First-principles data

[LDA] Mo2S3Se (space group Pm), sheet, 1 layer: mh* (harmonic average over directions) = 0.416 m_e
[vdW-DF2] monoclinic WMoSe3Te (space group C2/m, monoclinic), 2D sheet, 1-layer slab: mh* (harmonic average over directions) = 0.654 m_e
[WC] Zn5Se2Te3 (space group R3m): mh* (harmonic average over directions) = 0.197 m_e
[PBE] tetragonal HfZrSiGeO8 (space group I-4m2, tetragonal): mh* (harmonic average over directions) = 2.829 m_e, mixing energy relative to HfZrSi2O8 and HfZrGe2O8 in the I-4m2 structure = 6.328 meV per atom
[PBE] rhombohedral BaSrF4 (space group R-3m, rhombohedral) (remark: doubtful): mh* (harmonic average over directions) = 3.917 m_e
[PBEsol] monoclinic InAlGa2O6 (space group Cm, monoclinic): mh* (harmonic average over directions) = 2.843 m_e, mixing energy relative to InGa3O6 and InAl3O6 in the Cm structure = -0.675 meV per atom
[PBEsol] monoclinic Al6P2As3Sb (space group Cm, monoclinic) (remark: doubtful): mh* (harmonic average over directions) = 0.277 m_e
[r²SCAN] cubic BaSrZrTiO6 (space group F-43m, cubic) (remark: doubtful): mh* (harmonic average over directions) = 1.243 m_e
[r²SCAN] trigonal Sn4TeS3Se4 (space group P3m1, trigonal), 2D sheet, 2-layer slab: mh* (harmonic average over directions) = 0.433 m_e
[PW91] orthorhombic InGa2P2As (space group Imm2, orthorhombic): mh* (harmonic average over directions) = 0.085 m_e
[optB88-vdW] rhombohedral InGaSe2 (space group R3m, rhombohedral), 2D sheet, 1-layer slab: mh* (harmonic average over directions) = 3.041 m_e
[revPBE+D3(BJ)] trigonal Mg4H2O5 (space group P-3m1, trigonal): mh* (harmonic average over directions) = 1.108 m_e
[vdW-DF-cx] triclinic ZrGeSi4N8 (space group P1, triclinic) (remark: doubtful): mh* (harmonic average over directions) = 1.512 m_e
[PBEsol] Pb2ZrTiO6 (space group P4/mmm): mh* (harmonic average over directions) = 0.431 m_e
[r²SCAN] monoclinic Hf3VO8 (space group Cm, monoclinic) (remark: doubtful): mh* (harmonic average over directions) = 7.330 m_e
[rev-vdW-DF2] Ge2SSe (space group P21/m): mh* (harmonic average over directions) = 0.474 m_e
[PBE+D3(BJ)] hexagonal Ga2TeSe (space group P6_3mc, hexagonal): mh* (harmonic average over directions) = 0.138 m_e
[rev-vdW-DF2] rhombohedral Cu3TaSeS3 (space group R3m, rhombohedral): mh* (harmonic average over directions) = 0.720 m_e
[PBEsol] Al3InGa4As8 (space group R3m): mh* (harmonic average over directions) = 0.112 m_e, mixing energy relative to InGaAs2 and AlGaAs2 in the R3m structure = 2.970 meV per atom
[LDA] rhombohedral BiSbTe3 (space group R3m, rhombohedral), 2D sheet, 3-layer slab: mh* (harmonic average over directions) = 0.447 m_e
[SCAN] triclinic SnGeSi2O8 (space group P1, triclinic) (remark: doubtful): mh* (harmonic average over directions) = 3.175 m_e
[r²SCAN] Cr2I3Br3, 2D sheet: mh* (harmonic average over directions) = 1.288 m_e, largest on-site spin moment = 3.137 Bohr magnetons
[r2SCAN+D3(BJ)] monoclinic TeSe11 (space group C2, monoclinic): mh* (harmonic average over directions) = 0.364 m_e, highest Gamma-point phonon wavenumber of the calculated cell = 246.9 cm^-1, mixing energy relative to Te and Se in the P3121 structure = 2.587 meV per atom
[PBEsol] In5GaAl4P4As6 (space group Pm): mh* (harmonic average over directions) = 0.146 m_e, mixing energy relative to Ga3Al2P2As3 and In3Al2P2As3 in the Cm structure = 0.280 meV per atom
[PBE] monoclinic Ga8PAs7 (space group Cm, monoclinic): mh* (harmonic average over directions) = 0.055 m_e
[PBE] Sn3CSi8 (space group Cm): mh* (harmonic average over directions) = 0.268 m_e
[PBE] Cd3Ga2SnO8 (space group Cm) (remark: doubtful): mh* (harmonic average over directions) = 1.526 m_e
[LDA] monoclinic Sb4S3Te3 (space group Cm, monoclinic) (remark: doubtful: the gap is so narrow that the bands may be inverted): mh* (harmonic average over directions) = 0.144 m_e
[PBE] rhombohedral lithium bismuthate (space group R-3, rhombohedral): mh* (harmonic average over directions) = 3.429 m_e
[PBE] tetragonal Cs2AgBiI4Br2 (space group I4/mmm, tetragonal): mh* (harmonic average over directions) = 0.311 m_e
[PBE+D3(BJ)] InTe (space group P-6m2), sheet, 2 layers: mh* (harmonic average over directions) = 1.343 m_e
[RPBE] CdMgTe2 (space group P-4m2): mh* (harmonic average over directions) = 0.305 m_e